At the r2SCAN+rVV10 level, HfSn2SSe5 [P3m1] shows a lowest zone-center optical phonon frequency (negative if imaginary) of 17.79 cm^-1.
At the HSE12s level, Mo2B3 [Imm2, no. 44] shows a lowest zone-center optical phonon frequency (negative if imaginary) of 194.1 cm^-1.
At the GGA-PBEsol level, K2TeSOF4 [Cm, no. 8] shows a lowest zone-center optical phonon frequency (negative if imaginary) of 44.98 cm^-1, an orientationally averaged electronic relative permittivity εr,∞ of 2.453 and a long-wavelength refractive index n∞ averaged over polarisation directions of 1.566.
According to SOGGA, CuAlSe2 [P42/m] (+2.25% biaxial strain in the (001) plane) has a lowest zone-center optical phonon frequency (negative if imaginary) of 44.33 cm^-1.
According to r²SCAN, YAgMgCa [F-43m, no. 216] has a lowest zone-center optical phonon frequency (negative if imaginary) of 71.25 cm^-1.
According to SevenNet-0 (machine-learned potential), FeLaGe3 [I4mm, no. 107] (-2.25% biaxial strain parallel to (001), zero out-of-plane strain) has a lowest zone-center optical phonon frequency (negative if imaginary) of 89.29 cm^-1.
According to rVV10, NbBiPb2O6 [R3, no. 146] has a lowest zone-center optical phonon frequency (negative if imaginary) of 71.04 cm^-1.
According to PET-OMAD-S (machine-learned potential), SnRh2Cd [Fm-3m, no. 225] has a lowest zone-center optical phonon frequency (negative if imaginary) of 144.5 cm^-1.
According to PET-OMat-S (machine-learned potential), Os3As2 [P-3m1] (+4.5% shear strain between [0001] and [11-20]) has a lowest zone-center optical phonon frequency (negative if imaginary) of 72.07 cm^-1.
According to SevenNet-0 (machine-learned potential), Heusler Co2FeSn [Fm-3m] has a lowest zone-center optical phonon frequency (negative if imaginary) of 120.6 cm^-1.
At the HSE level, Zn2LaMg2 [I4/mmm, no. 139] (-3% biaxial strain parallel to (110), zero out-of-plane strain) shows a lowest zone-center optical phonon frequency (negative if imaginary) of 100.6 cm^-1.
According to HSE, Nb2CuSb3 [P-4m2, no. 115] (uniaxially strained by -0.75% along [001]) has a lowest zone-center optical phonon frequency (negative if imaginary) of 94.06 cm^-1.
At the MACE-MPA-0+D3(BJ) (machine-learned potential) level, HfS3 [P2_1/m, no. 11] (strained +1.8% in shear between [100] and [010]) shows a lowest zone-center optical phonon frequency (negative if imaginary) of 65.33 cm^-1.
According to GGA-PBEsol, MoBa3O6 [C2/m, no. 12] (+1.5% biaxial strain parallel to (001), zero out-of-plane strain) has a lowest zone-center optical phonon frequency (negative if imaginary) of 47.98 cm^-1, an orientationally averaged electronic relative permittivity εr,∞ of 4.892 and a long-wavelength refractive index n∞ averaged over polarisation directions of 2.212.
At the GGA-PBEsol level, Ir5Ru [Cmmm, no. 65] ((001) biaxial strain, ε = +2%) shows a lowest zone-center optical phonon frequency (negative if imaginary) of 107.1 cm^-1.
At the r²SCAN level, InNiZr2 [P4/mmm, no. 123] shows a lowest zone-center optical phonon frequency (negative if imaginary) of 91.19 cm^-1.
According to PET-OMat-S (machine-learned potential), Ga2InBP4 [R3m, no. 160] has a lowest zone-center optical phonon frequency (negative if imaginary) of 49.28 cm^-1.
According to HSE, AlTa2C MAX phase [P6_3/mmc, no. 194] (-3% biaxial strain parallel to (11-20), zero out-of-plane strain) has a lowest zone-center optical phonon frequency (negative if imaginary) of 74.24 cm^-1.
According to GGA-PBEsol, Bi2BaNa4 [R-3m, no. 166] has a lowest zone-center optical phonon frequency (negative if imaginary) of 43.92 cm^-1.
According to HSE, Sn2Pb2SeTe3 [R3m, no. 160] ((0001) biaxial strain, ε = -0.5%) has a lowest zone-center optical phonon frequency (negative if imaginary) of 19.02 cm^-1.
According to PET-OMat-S (machine-learned potential), CoZnTi4N2 [Amm2, no. 38] has a lowest zone-center optical phonon frequency (negative if imaginary) of 12.95 cm^-1.
According to vdW-DF3-opt2, Cs4TeSe [P4/mmm, no. 123] has a lowest zone-center optical phonon frequency (negative if imaginary) of 37.11 cm^-1.
At the r2SCAN+D3(BJ) level, Si3H12GaN [R3m, no. 160] (remark: doubtful: two programs disagree under rVV10) shows a lowest zone-center optical phonon frequency (negative if imaginary) of -124.1 cm^-1.
According to HSE, CaZnGa2Al [I-4m2] (+3% biaxial strain in the (001) plane) has a lowest zone-center optical phonon frequency (negative if imaginary) of 75.56 cm^-1.
According to SevenNet-l3i5 (machine-learned potential), Sn5SSe3Te [R3m, no. 160] has a lowest zone-center optical phonon frequency (negative if imaginary) of 30.58 cm^-1.
According to HSE12s, Nb2IrPt5 [I4/mmm] (-3% uniaxial strain along [100]) has a lowest zone-center optical phonon frequency (negative if imaginary) of 58.34 cm^-1.
At the GGA-PBEsol level, AgBaSeF [P4/nmm, no. 129] (+3% strain along the [100] axis, no transverse cell relaxation) shows a lowest zone-center optical phonon frequency (negative if imaginary) of 45.91 cm^-1.
According to HSE, RhTaTi2 [P4/mmm, no. 123] has a lowest zone-center optical phonon frequency (negative if imaginary) of 128.3 cm^-1.
At the HSE level, AlNi2Mo [P4/mmm, no. 123] shows a lowest zone-center optical phonon frequency (negative if imaginary) of 157.3 cm^-1.
According to CHGNet 0.3.0 (machine-learned potential), InAgPdCo [Pmmm, no. 47] (strained +1.5% in shear between [001] and [010]) (remark: doubtful: it relaxed to a cell whose proportions differ from the given one's by over 8%) has a lowest zone-center optical phonon frequency (negative if imaginary) of 101.5 cm^-1.
At the GGA-PBEsol level, PbSi7C2Ge6 [Imm2, no. 44] (uniaxially strained by +1.6% along [001]) shows a lowest zone-center optical phonon frequency (negative if imaginary) of 17.12 cm^-1.
At the HSE level, Cu4HfLi [F-43m, no. 216] shows a lowest zone-center optical phonon frequency (negative if imaginary) of 97.28 cm^-1.